{"formula": "SnHfSr₂O₆(100)", "sg": "I4/m", "case": "5.8 Å thick film", "xc": "PBEsol", "ionization energy [eV]": 5.09}
{"formula": "PbBa₂As₂(100)", "sg": "Cmc2₁", "case": "4.5 Å thick film", "xc": "PBEsol", "ionization energy [eV]": 2.57}
{"formula": "Bi₄Sb₂Te₉", "case": "Ti substituting for Sb in a sheet, 1 out of 4", "xc": "HSE06", "remark": "doubtful", "ionization energy [eV]": 5.30}
{"formula": "InBiSe₃", "sg": "R3m", "case": "2D sheet, 1 layer thick", "xc": "LDA", "remark": "doubtful", "ionization energy [eV]": 5.93}
{"formula": "rock-salt CaO", "sg": "Fm-3m", "case": "(110) surface, 6.8 Å film", "xc": "PBE0@PBE", "ionization energy [eV]": 5.35}
{"formula": "4H-carborundum(101̄0)", "case": "slab thickness 8.0 Å, H-passivated", "xc": "PBE0@PBE", "ionization energy [eV]": 5.99}
{"formula": "cubic gallium monoarsenide(110)", "case": "16.0 Å thick film", "xc": "revPBE", "ionization energy [eV]": 4.80, "expt.": "ionisation energy = 5.5 eV (zinc blende, single crystal, (110) face, cleaved in UHV)"}
{"formula": "WTiO₅(100)", "sg": "Pmn2₁", "case": "7.6 Å thick film", "xc": "PBE", "ionization energy [eV]": 6.92}
{"formula": "tetragonal germanium(IV) oxide(100)", "case": "11.1 Å thick film", "xc": "PBEsol", "ionization energy [eV]": 8.35}
{"formula": "Sb₄SeSTe₄", "sg": "Pm", "case": "2D sheet, 2 ML", "xc": "HSE06", "remark": "doubtful", "ionization energy [eV]": 5.01}
{"formula": "Al₃Ga₂P₃As₂(100)", "sg": "Imm2", "case": "4.0 Å thick film", "xc": "PBE", "ionization energy [eV]": 5.69}
{"formula": "tetragonal barium dioxide(001)", "case": "13.8 Å thick film", "xc": "PBE", "ionization energy [eV]": 4.38}